compound  system  functional  remark  nuclear quadrupole coupling constant C_Q of ¹⁷O [MHz]  EFG tensor asymmetry
InGaZnO4 with an amorphous structure  O atom (bonded to 1 In and 2 Ga; 3.00 Å from the defect) at an O vacancy holding one H (charge +1; as H on metal; the missing O was bonded to 2 In and 1 Ga; nearest metals Ga at 1.9 Å, In at 2.1 Å, In at 2.7 Å, In at 3.5 Å and In at 3.6 Å)  r²SCAN  such values missed their lab check; a learned potential made the glass  4.75  0.15